Calculated properties

Formula  Case  Method  Remark  Magnitude of the electrostatic potential step across a lone BiTeI layer on this lattice [V]  Change in the electrostatic potential jump, upper minus lower vacuum [mV]  Magnitude of ΔP_2D/2 on switching (out-of-plane dipole per unit area) [pC/m]  Binding energy between the layers in AbC AbC stacking [meV/Å^2]  Barrier to interlayer sliding from the AbC AbC stacking order [meV per unit cell]  Sliding barrier normalized by interface area, out of AbC AbC stacking [meV/Å^2]
bilayer of BiTeI (Te-Bi-I from the bottom) sliding from AbC AbC to AbC BcA stacking  stacking order: bottom → top, anions: uppercase  r²SCAN+rVV10  not checked against measurements  0.380  19.9  0.088  13.80  22.38  1.364